With r2SCAN and HSE06, we obtain for CuP3O9 (Cc) a C11 of 138 GPa, a C12 of 50.2 GPa, a C13 of 25.1 GPa, a C22 of 159 GPa, a C23 of 46.9 GPa and a C33 of 108 GPa. With r2SCAN+U+rVV10 and PBEsol+U, we obtain for V3WSe8 (Cm) a C46 of -8.1 GPa. With r²SCAN, we obtain for ScGa3N4 (Cm) a C46 of -4.4 GPa. With r2SCAN+rVV10 and r2SCAN, we obtain for BaAgAuGeSe4 (C2) a C46 of -4.1 GPa. With r2SCAN+rVV10 and r2SCAN, we obtain for Al2TeS2 (I4_1md) a C11 of 71.8 GPa, a C12 of 11.0 GPa, a C13 of 17.8 GPa, a C33 of 60.4 GPa, a C44 of 25.9 GPa and a C66 of 17.4 GPa. Calculations on Sr2NbWN5 (Cmc2_1) with r²SCAN yield a C44 of 53.2 GPa, a C55 of 45.9 GPa and a C66 of 65.1 GPa. With r²SCAN, we obtain for Cs3B6H12S4Br (P6_3mc) a C11 of 22.8 GPa, a C12 of 6.5 GPa, a C13 of 8.6 GPa, a C33 of 26.0 GPa and a C44 of 8.9 GPa. With r²SCAN, we obtain for AgInS2 (Pna21) a C44 of 13.9 GPa, a C55 of 12.2 GPa and a C66 of 14.1 GPa. With r²SCAN, we obtain for TiTa(PO4)3 (R3c) a C11 of 241 GPa, a C12 of 115 GPa, a C13 of 88.4 GPa, a C33 of 79.1 GPa, a C44 of 52.6 GPa and a C14 of -11.2 GPa. Calculations on Mg2AlSbO6 (R3) with r²SCAN yield a C11 of 361 GPa, a C12 of 127 GPa, a C13 of 109 GPa, a C33 of 338 GPa, a C44 of 114 GPa and a C14 of 10.6 GPa. With r2SCAN+rVV10 and r2SCAN, we obtain for Ag2Al2Te3S (C2) a C46 of -0.8 GPa. With r2SCAN+rVV10 and r2SCAN, we obtain for BaAg2SiSe2S2 (C2) a C46 of -5.0 GPa. Calculations on MgNbRuIn (F-43m) with r²SCAN yield a C11 of 190 GPa, a C12 of 134 GPa and a C44 of 73.7 GPa. Calculations on Ca2AlRhO5 (Cmc2_1) with r²SCAN yield a C11 of 291 GPa, a C12 of 89.5 GPa, a C13 of 57.4 GPa, a C22 of 354 GPa, a C23 of 98.0 GPa and a C33 of 126 GPa. With r²SCAN, we obtain for PtAlTaO6 (P4_2nm) a C11 of 318 GPa, a C12 of 236 GPa, a C13 of 167 GPa, a C33 of 465 GPa, a C44 of 115 GPa and a C66 of 231 GPa. With r²SCAN, we obtain for MgBe2S3 (Cc) a C44 of 43.3 GPa, a C55 of 35.2 GPa, a C66 of 47.1 GPa, a C15 of 15.7 GPa, a C25 of -11.6 GPa and a C35 of -0.9 GPa. With r2SCAN+U and HSE06, we obtain for FeV3(PO4)6 (R3) a C11 of 135 GPa, a C12 of 11.9 GPa, a C13 of 45.0 GPa, a C33 of 89.4 GPa, a C44 of 43.0 GPa and a C14 of -6.0 GPa. With r2SCAN+rVV10 and r2SCAN, we obtain for MoO3 (Pc) a C46 of 7.5 GPa. With r²SCAN, we obtain for K4Al3Si3O12Cl (P-43n) a C11 of 117 GPa, a C12 of 61.5 GPa and a C44 of 41.5 GPa. With r²SCAN, we obtain for Ag2HgSiS4 (I-42m) a C11 of 77.7 GPa, a C12 of 56.6 GPa, a C13 of 55.0 GPa, a C33 of 80.1 GPa, a C44 of 18.8 GPa and a C66 of 25.9 GPa. Calculations on Ga2AlAsTe3 (Cm) with r2SCAN+rVV10 and r2SCAN yield a C44 of 31.1 GPa, a C55 of 26.3 GPa, a C66 of 18.0 GPa, a C15 of -3.2 GPa, a C25 of 5.4 GPa and a C35 of -10.8 GPa. With r²SCAN, we obtain for TaRuAs (F-43m) a C11 of 284 GPa, a C12 of 169 GPa and a C44 of 85.7 GPa. Calculations on SrGa2As2O7 (R32) with r²SCAN yield a C11 of 130 GPa, a C12 of 70.4 GPa, a C13 of 35.6 GPa, a C33 of 94.4 GPa, a C44 of 13.1 GPa and a C14 of 6.5 GPa. Calculations on GeSbP (Pm) with r2SCAN+rVV10 and r2SCAN yield a C44 of 24.2 GPa, a C55 of 19.0 GPa, a C66 of 27.5 GPa, a C15 of 10.5 GPa, a C25 of -1.8 GPa and a C35 of 4.0 GPa.